bare TiN(100), C atom (bonded to H and 2 C, and to Ti of the surface; one of 2 alike) of intact adsorbed benzaldehyde, coverage 0.86 per nm²; r2SCAN ΔSCF on r2SCAN+rVV10 geometries (remark: its lab check passed, but had no case like this); binding energy of the C 1s photoemission line (zero at the Fermi level, calibrated using one measured line): 284.15 eV
AlMo$_3$ [Pm-3n, #223], chlorine displaced off-center from the molybdenum lattice site; LAK + defect scattering theory (remark: not checked against measurements); dilute-limit defect resistivity per at.%: 38.8 μΩ cm per at.%
Al-doped 3C-SiC (F-43m) with 6.25% of the Si sites substituted (3.0×10²¹ cm⁻³), periodic dopants in charge state q = 0, undoped lattice parameters from r2SCAN, w/o SOC; HSE06 on r2SCAN geometries (remark: this method missed its lab check); optical effective mass of the undoped host at the same hole concentration in the rigid-band approximation: 0.707 m₀; unscreened free-carrier plasma energy from rigid emptying of the undoped host's valence bands to the same hole concentration: 2.43 eV
a 5-atom Ir cluster on bare TiC(100); r2SCAN+rVV10 (remark: this method missed its lab check; reactions weren't searched for, so a lower one may exist); energy of the configuration with broken surface bonds relative to the lowest-energy intact one: -0.41 eV
B-doped zinc-blende Al$_{0.75}$Sc$_{0.25}$N (4.17% of cations replaced), zero external stress, random alloy modelled by one Al$_{34}$Sc$_{12}$B$_2$N$_{48}$ SQS; r2SCAN+rVV10; mean Bader charge on Al atoms: 2.48 e; mean Bader charge on Sc atoms: 1.86 e; mean Bader charge on B atoms: 2.15 e; mean Bader charge on N atoms: -2.31 e
regular network Hf-O bond near the interface of a-InGa$_3$Zn$_2$O$_8$ with an a-HfO$_2$ overlayer, 1.6 Å into the amorphous HfO2 from interface 2, total charge 0, reaction: Hf-O + HF → Hf-F + H-O; RPBE (remark: one path at one site in one model; the start was held apart, and is no minimum; a doubtful saddle; no saddle lies above both ends; more than one step, with one saddle converged; not checked against measurements); barrier for the forward reaction: 0.00 eV
HfCp(NMe2)3 adsorbed on amorphous HfO2 with 6.7 OH per nm², coverage 0.84 per nm², reacted: split into HfC9H17N2 (on O) and C2H7N (with H from the surface, unbound), 1 Hf-N bond opened; HSE06-D3//r2SCAN+rVV10 (remark: not checked against measurements; one small patch, and a learned potential made the glass; other products may be lower); reactive adsorption energy relative to the gas-phase molecule (negative = exothermic): -2.25 eV
a free-standing (110) film of 2 cation layers cut from tetragonal (P42/nmc) Hf0.5Zr0.5O2, indexed on a 3.6 × 3.6 × 5.2 Å cell, Hf and Zr in alternate planes, with 2 × (O replaced by 2 F) on each face per 26 Å² cell; r2SCAN on r2SCAN+rVV10 geometries (remark: not checked against measurements); parent bulk phase energy with the monoclinic (P21/c) bulk set to zero: 114.1 meV per cation
amorphous indium-zinc oxide (1:3 In:Zn), O atom (bonded to 1 In and 2 Zn; 1.50 Å from the defect) at interstitial H (charge -1; as a hydroxyl; nearest metals Zn at 2.3 Å, Zn at 2.4 Å, In at 2.7 Å, Zn at 2.7 Å and Zn at 2.8 Å); HSE06 on r2SCAN geometries (remark: such values missed their lab check; a learned potential made the glass; it may ionize in a larger cell; metals trap two of the electrons, and in HSE06 such forms are almost never as stable as charge +1); C_Q(¹⁷O): 4.20 MHz
otherwise H-saturated Si(001)(2×1), reaction SnH4(g) → SnH3* + H* (dissociative adsorption) at the two atoms of one dimer (bare Ge and bare Ge), 2.36 nm² supercell; transition-state theory on r2SCAN+rVV10 (remark: this method missed its lab check on barriers); log10 of the surface reaction rate constant in s⁻¹, starting from the adsorbed state, at 1000 °C: 11.7
densified glassy SiO$_2$, one Kr atom; rev-vdW-DF2 on r2SCAN+rVV10 geometries (remark: not checked against measurements; the glass is a bond-switching model); median over 5 cells of the minimum solution energy (relative to the free gas, negative if bound): 0.35 eV
beta-gallium(III) oxide, nitrogen–nitrogen defect pair (N$_\text{O}$–N$_\text{O}$), charge +1, spin 1/2, on the O site with 3 Ga at a mean 1.87 Å and the O site with 3 Ga at a mean 1.87 Å, about C2h symmetry, nucleus: Ga with 5 O at 1.90 to 2.08 Å and 1 N at 2.30 Å, 2.3 Å from the atom with the most spin, mean of 2 alike; DD-PBE0 on HSE06 geometries (remark: this charge is never the stable one); C$_Q$(⁶⁹Ga): 19.5 MHz; atomic spin population (Voronoi partitioning): 0.028 electrons
Be-substituted rocksalt MgO (1 Be_Mg per 16-f.u. cell), (111) film at +1% biaxial strain, space group Cm, pseudocubic axes a ≤ b ≤ c, single domain at 0 K and fixed strain; r2SCAN+rVV10 with PBEsol's Born charges and ε∞ (remark: not checked against measurements; r2SCAN+rVV10 misses the rise in permittivity seen in real (Be,Mg)O films); large-signal out-of-plane permittivity over ±1 MV/cm: 9.95; electric-field-induced polarisation normal to the film plane at 1 MV/cm: 0.79 μC/cm2; out-of-plane energy storage density at 1 MV/cm: 0.40 J/cm³
Hf-doped wurtzite AlN with Hf on 6.25% of cation sites and charge-compensating vacancies on 2.08% of cation sites, (0001) film, -1% biaxial strain, one Al$_{44}$Hf$_3$N$_{48}$ SQS; DFT-PBEsol (remark: not checked against measurements); static dielectric constant perpendicular to c at fixed strain: 8.68; c-axis static dielectric constant, strain-clamped: 10.49
Mo in place of one W atom 2.2 Å below the W(110) surface; rev-vdW-DF2 (remark: this method missed its lab check on pure metals); substitution energy E$_{sub}$ (Mo on the W site, elemental solid reference states): -0.04 eV; segregation energy ΔE$_{seg}$ referenced to a like site 4.4 Å beneath the surface (negative values favour this site): -0.01 eV
gaseous AlH(NMe3), name: hydrido(trimethylamine)aluminium; binary-encounter-Bethe (BEB) theory on Hartree-Fock orbitals with an ωB97M-V threshold (remark: not checked against measurements); k$_{iz}$ (Maxwellian, T$_e$ = 2 eV): 2.4e-15 m³/s; k$_{iz}$ (Maxwellian, T$_e$ = 3 eV): 9.8e-15 m³/s; k$_{iz}$ (Maxwellian, T$_e$ = 5 eV): 3.7e-14 m³/s; k$_{iz}$ (Maxwellian, T$_e$ = 10 eV): 1.3e-13 m³/s
alpha-germanium telluride [R3m, #160], iodine substitutional on tellurium; r2SCAN+rVV10; Q$_{Bader}$(I), q = +1: -0.35 e
isolated neutral Ga–Lu atom pair, ΔE = E$_{pair}$ − ΣE_atom, lowest electronic state identified; scalar-relativistic PBE0 (remark: not checked against measurements); pair interaction energy at an interatomic distance of 1.4 Å: 29.24 eV; pair interaction energy at an interatomic distance of 1.5 Å: 19.59 eV; pair interaction energy at an interatomic distance of 1.6 Å: 13.10 eV; pair interaction energy at an interatomic distance of 1.8 Å: 5.708 eV; pair interaction energy at an interatomic distance of 2 Å: 1.833 eV; pair interaction energy at an interatomic distance of 2.2 Å: -0.259 eV
Ru (ruthenium) [P6$_3$/mmc, #194], In_Ru at the unstable stacking fault along the 1/3[-12-10] slip path on (10-10); DFT (r2SCAN) (remark: not checked against measurements); segregation energy at the site closest to the fault plane (negative = bound): -0.744 eV
Chevrel-phase Mo$_6$TlS$_8$, at the r2SCAN equilibrium geometry; hybrid DFT (HSE06); ρ₀λ product along a (constant mean free path approximation): 39.1 ×10⁻¹⁶ Ω m²; ρ₀λ product along c (constant mean free path approximation): 38.7 ×10⁻¹⁶ Ω m²; product of bulk resistivity and electron mean free path ρ$_{0λ}$ (constant λ, conductivity averaged over directions): 39.0 ×10⁻¹⁶ Ω m²
isolated neutral Cu–Y atom pair, energies in the center-of-mass system, classical scattering by the repulsive branch of the lowest state identified; scalar-relativistic MP2 (remark: not checked against measurements; less sure, as one determinant describes the pair poorly); momentum-transfer cross section at 100 eV: 3.83 Å²; momentum-transfer cross section at 300 eV: 2.42 Å²; momentum-transfer cross section at 1000 eV: 1.38 Å²; momentum-transfer cross section at 3000 eV: 0.727 Å²
a-InGaZnO$_4$, reaction Ga-O + HF → Ga-F + H-O of one molecule with one Ga-O bond, for cleavage of one typical 1.84 Å bond between the Ga under attack (bound to 4 O) and the departing O (bound to 2 Ga and 2 In, at 104°, 121° and 135° to that bond); r2SCAN+rVV10 (remark: a learned potential made the glass; other bonds change too; the molecule falls apart with no barrier; the attacked bond doesn't fully break); zero-point vibrational energy correction to the reaction energy (isolated molecule and bare glass as reactants): 0.11 eV
organosilicate glass (SiCOH) with two methyl groups to three Si (modelled as Si27C18O45H54), one Ne atom, at one cell's bottleneck, centred 2.07 Å from the nearest atom of the undisturbed glass, closest contact Ne to H 2.48 Å; r2SCAN+rVV10 (remark: the glass is a bond-switching model); diffusion jump length λ: 3.6 Å; largest net host-atom displacement for the hop across the barrier: 0.4 Å; saddle-point energy of that single hop relative to its higher-energy endpoint (lower-precision settings): 0.02 eV; ΔE‡ for that one hop from the deeper to the shallower site (coarser settings): 0.06 eV
monoclinic (P21/c) Hf0.5Zr0.5O2 with Be on 3.12% of the cation sites and compensating vacancies on 1.56% of the O sites, clamped to the polar phase's (001) plane at +2% biaxial strain, in its own lowest orientation, one quasi-random Zr16Hf15BeO63 cell; r2SCAN+rVV10; effective coordination of O atoms: 3.3; mean bond distance of O to its bonded neighbours: 2.102 Å